Calculated properties

Within r2SCAN+rVV10 with HSE06 band edges, the F_{Te} defect in In2TeSe2 [I41md] (in the growth environment that most promotes this defect) is found to have a defect formation energy of the +1 charge state for EF at the valence band edge of 0.43 eV, a defect formation energy of the 0 charge state for EF at the valence band edge of 1.77 eV, a defect formation energy of the -1 charge state for EF at the valence band edge of 2.67 eV, a defect formation energy of the -2 charge state for EF at the valence band edge of 5.05 eV and a defect formation energy of the -3 charge state for EF at the valence band edge of 7.48 eV.
Within r2SCAN with HSE06 band edges, the Er_{Zr} defect in ZrHf7O16 [P1] is found to have a FWHM at 300 K of the luminescence from electron capture by a centre of charge 0 of 0.63 eV.
Within HSE06, the (21-34) facet of RhLa3O6 [R-3] (outermost layer RhLa3O6, subsurface RhLa3O6, from the bulk band edges) is found to have an ionization potential of 4.19 eV.
Within r2SCAN, the (111) facet of polydymite (trinickel tetrasulfide) (outermost layer half a plane of Ni, subsurface S) is found to have a Ni magnetic moment (topmost sites, within atomic spheres) of 0.02 Bohr magnetons.
Within DD-RSH-CAM, interstitial H in monoclinic Cu2SiS3 [Cc] is found to have a charge-state transition level (+/-) referenced to the VBM of 1.28 eV and a charge-state transition level (+/-) under the CBM of 1.67 eV.
The Ho_{Ca} defect in CaSiB2O6 [R-3] was studied in r2SCAN with HSE06 band edges, where its unpaired electron count excluding 4f shells at charge +1 equals 0.00, its unpaired electron count excluding 4f shells at charge 0 equals 1, its unpaired electron count excluding 4f shells at charge -1 equals 0.00, its unpaired electron count excluding 4f shells at charge -2 equals 1 and its unpaired electron count excluding 4f shells at charge -3 equals 0.00.
Within r2SCAN with HSE06 band edges, Si on Sb's site in AgGeSbO5 [C2/c] (remark: further charges may be stable) is found to have a charge-state transition level (0/-) referenced to the VBM of 1.20 eV and a charge-state transition level (0/-) under the CBM of 0.90 eV.
TlAgTe [Pnma] was studied in r2SCAN+rVV10 with HSE06 band edges (remark: only lower bounds), where its p-type doping limit above the VBM equals -0.36 eV and its EC − EF at the n-type dopability limit equals 0.48 eV.
Within r2SCAN, the (10-11) facet of β-calcium nitride (outermost layer Ca, subsurface N, Ca and N, from the bulk band edges) is found to have an ionization potential of 3.02 eV.
The (010) surface of La2NiScO6 [P21/c] (ending in O over O and La2NiScO2, from the bulk band edges) was studied in r2SCAN+U, where its electron affinity equals 4.91 eV.
A dilute O solute on N's site in η-Ta2N3 [Pnma] was studied in r2SCAN (remark: Another defect let the crystal relax to a form that is 3 meV per atom lower, so the crystal may be unstable, though in a metal so small a gain may come from the sampling of k-points), where its enthalpy of solution at saturation equals -0.02 eV and its solute misfit volume equals 0.5 Å³ per solute atom.
The (130) facet of Ta3GeN [Cmcm] (outermost layer Ge, subsurface Ta) was studied in r2SCAN, where its scalar surface stress ½ Tr f (positive if tensile) equals 3.7 N/m.
The (110) facet of CrAlSbO6 [P42nm] (outermost layer 3 O, subsurface Al2Cr2Sb2O6, from the bulk band edges) was studied in r2SCAN+U, where its ionization potential equals 7.24 eV.
The Vac_{Cu} defect in chalcopyrite copper indium diselenide [I-42d] was studied in HSE06, where its charge-state transition level (0/-) referenced to the VBM equals 0.03 eV and its charge-state transition level (0/-) under the CBM equals 0.83 eV.
The Vac_{Se} defect in Bi4SiSe7 [P-3m1] (crystallographic site 2d, x/a = 1/3, y/b = 2/3, z/c = 0.66) was studied in r2SCAN+rVV10 with HSE06 band edges (remark: By its imaginary polar vibration the perfect crystal would distort at 0 K, and these numbers are for the undistorted form), where its unpaired-electron count n_unp at a net charge of +2 equals 0.00, its unpaired-electron count n_unp at a net charge of +1 equals 1 and its unpaired-electron count n_unp at a net charge of 0 equals 0.00.
Within r2SCAN, the (100) facet of cubic Laves phase Mg2Gd (outermost layer half a plane of Mg, subsurface Gd) is found to have a Gd magnetic moment (topmost sites, within atomic spheres) of 7.58 Bohr magnetons.
Within r2SCAN, the (001) facet of MgCu2SiSe4 [I-42m] (outermost layer half a plane of Cu, subsurface 2 Se) is found to have a scalar surface stress ½ Tr f (positive if tensile) of 0.0 N/m.
Within r2SCAN with HSE06 band edges, the Zn_{In} defect in bixbyite indium oxide (defect on 24d at 0.28, 0, 0.25, under the growth conditions where it forms most easily) is found to have a midgap formation energy of 1.90 eV.
Within r2SCAN, the (100) facet of MoTi2C3 [Pnma] (outermost layer MoC (out of MoTi2C3), subsurface Ti2C2 (out of MoTi2C3), MoTi2C3 and MoTi2C3) is found to have a perpendicular relaxation of the outermost molybdenum atoms away from the slab's central plane of -0.28 Å and a perpendicular relaxation of the outermost carbon atoms away from the slab's central plane of -0.06 Å.
Within r2SCAN+rVV10 with HSE06 band edges, the Se_{Zn} defect in ZnCdSe2 [I-42d] is found to have a no-phonon line energy for electron trapping by the defect in charge state +1 of 1.36 eV, a Franck-Condon shift dFC for capture of an electron by a center of charge +1 of 0.55 eV, an average phonon energy for electron capture in charge state +1 of 20 meV, a Huang–Rhys factor (lower bound) for electron capture in the +1 charge state of 27.6, a classical ΔEb for nonradiative electron capture at charge +1 of 0.30 eV and a free-to-bound emission peak (radiative electron capture, initial q = +1) of 0.81 eV.
Within r2SCAN+rVV10 with HSE06 band edges, Te on Al's site in LiAlTe2 [I-42d] is found to have a charge-state transition level (3+/+) referenced to the VBM of 0.04 eV, a charge-state transition level (3+/+) under the CBM of 3.05 eV, a charge-state transition level (+/0) referenced to the VBM of 1.01 eV, a charge-state transition level (+/0) under the CBM of 2.07 eV, a charge-state transition level (0/-) referenced to the VBM of 1.51 eV and a charge-state transition level (0/-) under the CBM of 1.57 eV.
A Ge_{Y}-O_{i} pair in cubic yttrium oxide [Ia-3] was studied in HSE06 (remark: the host may rearrange around Ge_Y–O_i(+3)), where its charge-state transition level (3+/2+) referenced to the VBM equals 0.65 eV and its charge-state transition level (3+/2+) under the CBM equals 5.01 eV.
The (20-1) facet of Ga2Cu2SeS3 [C2] (outermost layer S, subsurface Ga, from the bulk band edges) was studied in HSE06, where its ionization potential equals 5.95 eV.
The (01-12) facet of Sc2(SO4)3 (scandium sulfate) [R-3c] (outermost layer O, subsurface SO2) was studied in r2SCAN, where its E − E_VBM of occupied surface states equals 0.39 eV, its offset of the empty surface band minimum below the bulk CBM equals 0.11 eV and its scalar surface stress ½ Tr f (positive if tensile) equals 0.7 N/m.
The (100) surface of Ba2FeTaO6 [Fm-3m] (ending in half a plane of Ba2O2 over FeTaO4, from the bulk band edges) was studied in r2SCAN+U, where its electron affinity equals 1.56 eV.
Within r2SCAN+rVV10 with HSE06 band edges, S vacancy in RbSbS2 [P-1] (site 2i at 0.33 0.98 0.37) (remark: further charges may be stable) is found to have a no-phonon line energy for electron trapping by the defect in charge state +1 of 1.68 eV, a Franck-Condon shift dFC for capture of an electron by a center of charge +1 of 0.63 eV, an average phonon energy for electron capture in charge state +1 of 18 meV, a Huang–Rhys factor (lower bound) for electron capture in the +1 charge state of 35.5, a classical ΔEb for nonradiative electron capture at charge +1 of 0.44 eV and a free-to-bound emission peak (radiative electron capture, initial q = +1) of 1.05 eV.
The H_{i} defect in CsSmC2O6 [C2/c] (in the growth environment that most promotes this defect) was studied in r2SCAN with HSE06 band edges, where its defect formation energy of the +1 charge state for EF at the valence band edge equals -1.74 eV and its defect formation energy of the -1 charge state for EF at the valence band edge equals 5.60 eV.
Within r2SCAN+U, the (110) facet of Mn2BaSi2O7 [C2/c] (outermost layer O, subsurface O and O) is found to have a Mn magnetic moment (topmost sites, within atomic spheres) of 3.97 Bohr magnetons.
A neutral Al vacancy in Ca3Al3SbSi2O14 [P321] (Al-rich) was studied in r2SCAN, where its E_f equals 13.30 eV.
The Ta_{i} defect in Ta3Bi7O18 [P1] (in the growth environment that most promotes this defect) was studied in r2SCAN with HSE06 band edges (remark: further charges may be stable), where its defect formation energy of the +5 charge state for EF at the valence band edge equals -7.39 eV, its defect formation energy of the +3 charge state for EF at the valence band edge equals -1.68 eV, its defect formation energy of the +2 charge state for EF at the valence band edge equals 1.27 eV and its defect formation energy of the +1 charge state for EF at the valence band edge equals 4.15 eV.
The F_{Se} defect in MoW7Se16 [P-6m2] (6n position, fractional coordinates 0.5, 0.5, 0.37, growth limit with the lowest E_form for this defect) was studied in r2SCAN+rVV10 with HSE06 band edges, where its defect formation energy of the +1 charge state for EF at the valence band edge equals 1.15 eV, its defect formation energy of the 0 charge state for EF at the valence band edge equals 1.75 eV and its defect formation energy of the -1 charge state for EF at the valence band edge equals 3.16 eV.
Within r2SCAN with HSE06 band edges, the Si_{V} defect in GaVO4 (gallium vanadate) [Cmcm] is found to have a charge-state transition level (0/-) referenced to the VBM of 1.76 eV and a charge-state transition level (0/-) under the CBM of 3.00 eV.